{"compound": "In2AlGaTe4", "space_group": "Cm", "method": "HSE", "computed bandgap [eV]": 0.88}
{"compound": "AlInB2PAs3", "space_group": "Cm", "method": "HSEsol", "computed bandgap [eV]": 0.79}